* SnPb2SeTe2(10-10) slab (space group P-3m1), 15.4-Å-thick slab: PBEsol electron affinity 4.0 eV
* NaAgCl2(110) slab (space group P4/mmm), 8.3-Å-thick slab: HSE06@PBE electron affinity 3.2 eV
* SnGeSSe (space group R3m), (11-20) surface, 6.0 Å film: LDA electron affinity 4.4 eV
* HfSiC2(11-20) slab (space group P3m1), 6.7-Å-thick slab: WC electron affinity 2.7 eV
* Hf3ZrSe6S2, 2D slab: PBE electron affinity 5.1 eV
* cubic CdSe(110) slab (space group F-43m), 4.4-Å-thick slab: HSEsol electron affinity 3.7 eV; vs lab value: CdSe (P63mc): electron affinity 4.95 eV (approximate value)
* 3R-WS2 (space group R3m), 2D slab, number of layers: 3: HSE06@PBE (remark: doubtful) electron affinity 3.6 eV
* As2Te3, V_Te^× (site 2 of 2) in a sheet, 30 atoms/cell: LDA electron affinity 4.0 eV
* B3 BeTe(110) slab, 13.9-Å-thick slab: HSE06@PBE electron affinity 3.4 eV
* cubic BP(110) slab, 6.4-Å-thick slab: vdW-DF-C09 electron affinity 5.1 eV
* WSSe, 2D slab: PBEsol (remark: doubtful) electron affinity 3.3 eV
* InAlTe2, sheet: optB86b-vdW (remark: doubtful) electron affinity 3.7 eV
* KMgBi (space group P4/nmm), (100) surface, 4.9 Å film: BLYP electron affinity 1.6 eV
* monoclinic Sr2ZnWO6(010) slab, 11.2-Å-thick slab: PBE electron affinity 3.8 eV
* zinc-blende InN(110) slab, 10.6-Å-thick slab: PBEsol electron affinity 4.9 eV; vs lab value: InN (P63mc): electron affinity 5.7 eV
* BiCuSeO(100) slab (space group P4/nmm), 9.7-Å-thick slab: r2SCAN electron affinity 4.1 eV
* Hf3SSe5 (space group Cm), 2D slab, number of layers: 2: PBE+D3(BJ) electron affinity 5.0 eV
* MgGeN2(11-20) slab (space group P3m1), 4.8-Å-thick slab: HSE06 electron affinity 4.0 eV
* Pb5S3Se2(11-20) slab (space group R-3m), 6.3-Å-thick slab: r2SCAN electron affinity 4.2 eV
* AlGa2N3 (space group Fmm2), 2D slab, 1L: LDA electron affinity 3.0 eV
* α-LiGaO2(11-20) slab, 4.4-Å-thick slab: WC electron affinity 3.4 eV
* SnSiO4(100) slab (space group Pmn21), 4.5-Å-thick slab: PBE (remark: doubtful: the cell's symmetry or starting geometry may have kept it from a lower structure) electron affinity 6.9 eV
* ferroelectric orthorhombic ZrO2(100) slab, 10.6-Å-thick slab: PBE electron affinity 3.3 eV; vs lab value: ZrO2 (phase not stated): electron affinity 2.4 eV
* rock-salt BaSe (space group Fm-3m), (001) surface, 13.3 Å film: r2SCAN electron affinity 2.1 eV; vs lab value: BaSe (cubic, Fm-3m): electron affinity 0.95 eV (298 K)
* CsScF4(100) slab (space group I-4m2), 12.2-Å-thick slab: PBEsol electron affinity 2.3 eV
* rock-salt PbSe (space group Fm-3m), (001) surface, 9.3 Å film: PBE0@PBE electron affinity 3.2 eV; vs lab value: PbSe (Fm-3m): electron affinity 4.2 eV
* MgCdSSe(11-20) slab (space group R3m), 6.2-Å-thick slab: PBEsol electron affinity 3.8 eV
* TiSiN2O(010) slab (space group Cc), 8.7-Å-thick slab: TPSS electron affinity 3.3 eV
* ZnGeN2 (space group R3m), (11-20) surface, 8.0 Å film: PBEsol electron affinity 5.1 eV
* WMoTe4 (space group Pmmn), 2D slab, number of layers: 4: rVV10 electron affinity 4.0 eV
* Al2SeS, 2D slab: HSE06@PBE (remark: doubtful) electron affinity 3.7 eV
* InAs, (110)-oriented film, ≈9 Å thick, As → N substitution at the outermost As sites: PBEsol electron affinity 4.7 eV